When NaIn2VCl6 in #58 is calculated with r2SCAN+U+rVV10, the largest spin moment within a sphere is 1.74 μB and the best other order less best altermagnet is -0.9 meV per magnetic atom.

When Zr6Zn23As in Fm-3m is calculated with r2SCAN, the elastic constant (C11) is 165 GPa, the elastic constant (C12) is 89.3 GPa and the elastic constant (C44) is 74.3 GPa.

When Tl2PbSnF6 in P1 is calculated with r2SCAN with spin–orbit coupling, the valence spin splitting is 4 meV, the valence spin splitting coefficient α is 0.08 eV Å, the conduction spin splitting is 74 meV and the conduction spin splitting coefficient α is 0.58 eV Å.

When WO3N2H4 in #154 is calculated with r2SCAN+U+rVV10, the elastic constant (C11) is 83.4 GPa, the elastic constant (C12) is 26.8 GPa, the elastic constant (C13) is 7.0 GPa, the elastic constant (C33) is 95.4 GPa, the elastic constant (C44) is 12.7 GPa and the elastic constant (C14) is -1.2 GPa.